Calculated properties

Calculations on a surface Ru atom (bonded to 6 Al and 4 Ru, and to S of the adsorbate; 0.2 Å above the adsorbate-free surface's top heavy atom) beside reacted SF6 (split into F3S (on Ru), 2 × F (on Al and Ru) and F (on Al)) on clean (110)-oriented RuAl surface (adsorbed at an areal density of 1.00/nm²) with r2SCAN ΔSCF on r2SCAN+rVV10 geometries (remark: its lab check passed, but had no case like this; other products may be lower) yield an E$_B$(Ru 3d5/2) − E$_B$(substrate Ru 3d5/2) of 0.85 eV, an initial-state part of BE(Ru 3d5/2) − BE(substrate Ru 3d5/2) of 0.62 eV and a final-state component of the Ru 3d5/2 CLS (referenced to the substrate line) of 0.23 eV.